{"formula": "clean Co(0001)", "case": "surface Co atom (bonded to H and 9 Co; level with the adsorbate-free surface's top heavy atom; one of 2 alike) beside the adsorbed product of the step AlHMe2 → AlMe2* + H*, 1.19 nm⁻² coverage", "xc": "r2SCAN on r2SCAN+rVV10 geometries", "remark": "the product may have lower forms", "Bader effective charge of cobalt in the ground state [e]": 0.06, "atoms-in-molecules (AIM) charge on Co with the core vacancy present and its charge counted [e]": -0.05, "ground-state local spin moment of Co [μB]": 1.83, "local spin moment ms(Co) with the core hole present [μB]": 0.48}